β-Si3N4 in P63/m, Ge on Si's site next to a vacancy of N, charge 0, spin 1/2, on the N site with 3 Si at a mean 1.73 Å, about Cs symmetry, nucleus: N with 3 Si at 1.74 to 1.75 Å, 1.74 Å from the atom with the most spin by PBEsol on HSE06 geometries → isotropic ¹⁴N hyperfine coupling a 13.1 MHz, axial ¹⁴N hyperfine coupling b (A∥ = a + 2b) 1.10 MHz, quadrupole coupling eQVzz/h of ¹⁴N -2.20 MHz, net spin on the atom (in its Voronoi cell) 0.023 electrons